We ran GGA-PBEsol on a sheet of TiMoSe3Te and found that its E_form is -0.69 eV/atom.
We ran GGA-PBE on α-BiB3O6 (biaxially strained by +2.25% in the (100) plane, cell otherwise fixed) and found that its average nearest-neighbor distance is 1.461 Å, its shortest bond length from B to its first coordination sphere is 1.348 Å and its longest B bond length in the first coordination shell is 1.513 Å.
We ran GGA-PBEsol on In3AlSe4 (I-42m) and found that its theoretical band-gap energy is 0.00 eV.
When In2AuBi (F-43m, #216) is calculated with GGA-PBE, the D_calc is 10.13 g/cm^3, the average nearest-neighbor distance is 3.234 Å, the lattice constant a is 7.469 Å and the avg. NN distance at the In site (8 neighbors) is 3.234 Å.